Simulation summary

| Compound | System | Functional | Remark | Solution energy (taking up bixbyite Y2O3 and H2O and giving off monoclinic HfO2) [eV per Y] |
|---|---|---|---|---|
| freestanding HfO2 membrane with (-111) faces and 6 cation layers, derived from the monoclinic P21/c polymorph | bare, doped with 1 Y for Hf and 1 interstitial H per 44 Å² cell, dopants in the second cation layer | one-shot HSE06 on r2SCAN+rVV10 orbitals and geometries | not checked against measurements | 0.357 |